Computed values

Calculations on Ti2TaRh [Ama2, No. 40] with LAK (remark: doubtful: it includes the strain energy of another functional's geometry) yield a formation enthalpy of -0.36 eV/atom.
Calculations on KAsZr2O6 [Amm2, No. 38] (external pressure of 6 GPa) with PBEsol yield an electron effective mass of 0.95 m₀.